{"formula": "BaLaGe2", "sg": "Cmcm", "xc": "r2SCAN meta-GGA", "log moment slope with log volume": 1.20, "hydrostatic bulk modulus [GPa]": 41.9}